Relaxed structures from a DFT study of Ca on Al's site next to Cl on O's site in Al2O3 (R-3c)

They can include metastable forms, forms that only their symmetry keeps from distorting, and reference structures, such as a clean host or a free molecule. Many lattices were held, and may come from another functional. Learned potentials proposed many of the starting structures, and made any amorphous part.

A supercell with the defect (75 Al, 1 Ca, 1 Cl and 113 O atoms, charge +2, net moment 2 μB), relaxed in HSE06:
190
Lattice="4.7596 10.9917 -4.3321 7.1393 -9.6178 -4.3321 -11.8989 -1.374 -4.3321" pbc="T T T"
Al 0.019 0.001 -11.096
Al 0.02 -2.766 -10.615
Al -2.365 1.371 -10.604
Al 2.393 1.373 -10.594
O -0.914 -4.129 -9.772
O 1.669 -2.875 -9.764
O -0.66 -1.257 -9.798
O -3.31 0.014 -9.779
O 1.484 0.006 -9.766
O 6.237 0.002 -9.765
O -0.704 1.266 -9.778
O 4.044 1.262 -9.755
O -3.107 2.86 -9.767
O -3.115 -5.369 -9.735
O -3.093 -2.832 -9.741
O 4.045 -1.265 -9.745
O 1.659 2.839 -9.743
O -0.936 4.08 -9.746
O -3.131 5.358 -9.737
Al -2.229 -1.353 -8.958
Al -4.764 -5.5 -8.899
Al -0.003 -5.491 -8.916
Al 2.392 -1.377 -8.945
Al 7.139 -1.379 -8.9
Al 0.012 2.734 -8.91
Al -4.753 2.828 -8.945
Al 4.757 2.754 -8.923
Al -2.438 6.835 -8.869
Al -4.921 0.214 -8.597
Al 0.052 0.026 -8.451
Al -4.756 -8.251 -8.422
Al -2.382 -4.114 -8.412
Al 2.4 -4.132 -8.444
Al 4.773 0.01 -8.433
Al 9.531 -0.004 -8.414
Al -2.37 4.12 -8.431
Al 2.369 4.095 -8.423
Al -4.757 8.251 -8.413
O -1.6 -0.063 -7.664
O -4.06 1.531 -7.651
O -3.83 -9.623 -7.599
O -6.41 -8.365 -7.597
O -1.658 -8.355 -7.579
O -4.033 -6.784 -7.576
O 0.724 -6.752 -7.58
O -6.233 -5.523 -7.592
O -1.458 -5.491 -7.573
O 3.322 -5.504 -7.593
O -4.059 -4.284 -7.56
O 0.758 -4.259 -7.605
O 5.503 -4.237 -7.559
O -1.579 -2.657 -7.648
O 3.136 -2.637 -7.599
O 7.875 -2.624 -7.569
O 0.969 -1.367 -7.631
O 5.694 -1.361 -7.583
O 10.448 -1.374 -7.592
O -6.451 -0.074 -7.61
O 3.131 -0.089 -7.595
O 7.877 -0.113 -7.599
O 0.75 1.488 -7.576
O 5.496 1.503 -7.609
O 10.257 1.484 -7.598
O 8.07 2.747 -7.613
O -6.242 2.754 -7.6
O -1.447 2.752 -7.592
O 3.307 2.753 -7.586
O -4.036 4.016 -7.594
O 0.725 3.993 -7.569
O 5.473 4.03 -7.602
O -6.412 5.603 -7.598
O 3.096 5.608 -7.582
O -3.843 6.865 -7.57
O -6.402 8.126 -7.6
O -1.658 8.112 -7.552
O -4.019 9.731 -7.579
O -6.45 -2.667 -7.55
Cl -3.952 -1.346 -7.507
O -1.672 5.582 -7.547
O 0.903 6.828 -7.503
Al 0.04 -2.78 -6.863
Al -2.363 1.375 -6.876
Al 7.155 1.374 -6.815
Al -7.149 -6.889 -6.745
Al -2.376 -6.878 -6.737
Al 2.371 -6.85 -6.734
Al 4.781 -2.735 -6.74
Al 9.527 -2.739 -6.73
Al -7.177 1.387 -6.73
Al 2.4 1.396 -6.738
Al -4.764 5.49 -6.747
Al -0.022 5.455 -6.71
Al 4.744 5.49 -6.737
Al -2.381 9.614 -6.734
Al -4.936 -3.015 -6.566
Al -4.767 -5.596 -6.251
Al -0.014 -5.493 -6.256
Al 7.15 -1.355 -6.25
Al 2.444 -1.308 -6.329
Al -4.832 2.745 -6.316
Al 0.008 2.723 -6.253
Al 4.742 2.774 -6.294
Al 2.381 -9.588 -6.238
Al 4.762 -5.493 -6.23
Al -7.159 -1.366 -6.246
Al -9.536 2.767 -6.246
Al 2.34 6.841 -6.233
Al -2.372 6.858 -6.239
Al 7.141 6.877 -6.237
Ca -2.219 -1.372 -5.702
O 6.404 -8.152 -5.452
O 1.57 -2.766 -5.549
O -3.139 2.629 -5.505
O 6.395 2.735 -5.498
O 4.042 -9.729 -5.435
O 1.648 -8.114 -5.412
O -0.926 -6.869 -5.418
O 3.838 -6.859 -5.414
O -3.124 -5.672 -5.403
O 1.651 -5.59 -5.421
O 6.411 -5.617 -5.413
O -5.599 -4.16 -5.37
O -0.731 -3.986 -5.409
O 4.022 -4.006 -5.414
O -8.068 -2.758 -5.402
O 6.218 -2.736 -5.407
O -0.171 -1.585 -5.361
O -10.229 -1.484 -5.397
O -5.54 -1.519 -5.359
O 4.045 -1.479 -5.424
O -7.879 0.12 -5.414
O 1.735 0.14 -5.414
O 6.383 0.163 -5.45
O -3.277 0.505 -5.394
O -0.916 1.314 -5.417
O -10.446 1.374 -5.415
O -5.733 1.393 -5.422
O 3.862 1.401 -5.42
O -7.891 2.647 -5.411
O 1.654 2.635 -5.405
O -5.488 4.225 -5.433
O -0.738 4.199 -5.4
O 4.017 4.248 -5.424
O -3.293 5.468 -5.409
O 1.444 5.476 -5.387
O 6.194 5.523 -5.427
O -0.736 6.737 -5.384
O 4.015 6.775 -5.444
O 6.416 8.35 -5.41
O 1.648 8.357 -5.425
O 3.835 9.614 -5.43
O -3.497 -3.003 -5.337
Al 4.764 -8.24 -4.58
Al -2.414 -4.213 -4.559
Al -9.52 0.004 -4.567
Al 4.751 -0.001 -4.575
Al 2.375 4.121 -4.561
Al 4.765 8.241 -4.577
Al 2.417 -4.177 -4.523
Al -4.878 0.035 -4.526
Al 0.154 0.048 -4.522
Al -2.346 4.162 -4.517
Al 2.371 -6.883 -4.096
Al 4.751 -2.758 -4.097
Al -7.173 1.403 -4.086
Al 2.432 1.4 -4.09
Al 0.02 5.505 -4.066
Al 4.733 5.502 -4.096
Al -4.775 -2.796 -4.006
Al -0.015 -2.792 -3.965
Al -2.342 1.377 -4.009
O -1.458 -0.085 -3.359
O 0.933 -4.128 -3.258
O 3.099 -2.875 -3.255
O -1.695 -2.822 -3.311
O -3.998 -1.239 -3.314
O -1.642 2.857 -3.255
O 3.096 5.391 -3.252
O 3.098 -5.4 -3.244
O 0.765 -1.275 -3.18
O -6.229 0.021 -3.235
O 3.31 0.003 -3.243
O -4.03 1.284 -3.208
O 0.754 1.256 -3.239
O 3.098 2.878 -3.244
O 0.918 4.122 -3.233
Al -2.392 -1.379 -2.368
Al 2.412 -1.381 -2.381
Al 0.018 2.749 -2.392
Al 0.042 -0.023 -1.889
